Computed values

Q: What does DFT (PBE) give for Au10InBi (C2) (biaxially strained by -0.5% in the (100) plane)?
A: The density of states within about 0.4 eV of the Fermi level is 0.293 states/eV per atom, the energy relative to the unstrained cell is 0.373 meV/atom and the mean in-plane stress, positive in tension is -0.718 GPa.

Task: estimate the TPSS result for Sn2Si6C5Ge3 (P3m1).
Answer: density of states within about 0.4 eV of the Fermi level 0.171 states/eV per atom